DFT results

- tetragonal As2BeGe (space group I-42d), (114)-oriented surface: DFT (r2SCAN) (remark: may be polar) surface energy 1.03 J m⁻²